crystal	space group	system	theory	result
Pd₂Ni₄ZnCd₅	I4/mmm	6 GPa	rev-vdW-DF2	density of states within about 0.4 eV of the Fermi level 0.406 states/eV per atom
CsCoS₂	Immm	-	r2SCAN meta-GGA	density of states within about 0.4 eV of the Fermi level 0.387 states/eV per atom; spin polarisation near the Fermi level 46.46 %; largest spin moment on one atom 2.521 μB
Nb₄Pt	I4/m	-	DFT (PBEsol)	density of states within about 0.4 eV of the Fermi level 0.863 states/eV per atom; shear modulus (Hill average) 76.15 GPa; Young's modulus (Hill average) 203.7 GPa; elastic constant C11 315.7 GPa; elastic constant C12 151.0 GPa; elastic constant C13 162.1 GPa
La₂MgScNi₄Ga₄	C2/m	-	r2SCAN meta-GGA	density of states within about 0.4 eV of the Fermi level 0.721 states/eV per atom; shear modulus (Hill average) 27.17 GPa; Young's modulus (Hill average) 74.11 GPa; highest zone-centre vibration of the computed cell 280.9 cm⁻¹; energy of mixing from LaScNi2Ga2 and LaMgNi2Ga2 in the P-3m1 structure 12.21 meV/atom; Poisson's ratio (Hill average) 0.364
TiMo₃	Immm	-	DFT (PBEsol)	density of states within about 0.4 eV of the Fermi level 0.776 states/eV per atom; highest zone-centre vibration of the computed cell 299.3 cm⁻¹
VCu₃Zn₂	P4/mmm	-	HSE06 hybrid DFT	density of states within about 0.4 eV of the Fermi level 0.381 states/eV per atom; highest zone-centre vibration of the computed cell 259.3 cm⁻¹
La2YCl3	C2/m	-	DFT-LDA	density of states within about 0.4 eV of the Fermi level 0.872 states/eV per atom
Au₃Sn₆BiSb₂	C2/m	+1.5% [001] uniaxial strain	HSE06 hybrid DFT	density of states within about 0.4 eV of the Fermi level 0.401 states/eV per atom; energy relative to the unstrained cell 0.703 meV/atom; uniaxial stress, positive in tension 0.398 GPa
AlB2-type TiB₂	-	-	DFT-LDA	density of states within about 0.4 eV of the Fermi level 0.135 states/eV per atom
Ti₆CdCu₂	Fmmm	-	r2SCAN meta-GGA	density of states within about 0.4 eV of the Fermi level 0.877 states/eV per atom; highest zone-centre vibration of the computed cell 303.1 cm⁻¹
CdSiAsN	I2₁2₁2₁	-	HISS	density of states within about 0.4 eV of the Fermi level 0.015 states/eV per atom
LuScAl4S8	C2/m	-	HISS	density of states within about 0.4 eV of the Fermi level 0.229 states/eV per atom
HfMo₄Se₁₀	P3̄m1	constrained to the HfSn₄Se₁₀ lattice	optB88-vdW	density of states within about 0.4 eV of the Fermi level 1.017 states/eV per atom; largest spin moment on one atom 0.001 μB
VMo3Cu4Al4	I4mm	-	r2SCAN meta-GGA	density of states within about 0.4 eV of the Fermi level 0.442 states/eV per atom
HfZr₂Zn₃Al₆	C2/m	-	r2SCAN meta-GGA	density of states within about 0.4 eV of the Fermi level 0.250 states/eV per atom; highest zone-centre vibration of the computed cell 353.2 cm⁻¹; energy of mixing from HfZnAl2 and ZrZnAl2 in the P4/mmm structure 0.114 meV/atom
Co₂HfV	P4/mmm	-	DFT (PBEsol)	density of states within about 0.4 eV of the Fermi level 1.070 states/eV per atom; spin polarisation near the Fermi level 49.02 %; highest zone-centre vibration of the computed cell 238.2 cm⁻¹; largest spin moment on one atom 1.062 μB; energy of mixing from CoV and CoHf in the Pm-3m structure 77.59 meV/atom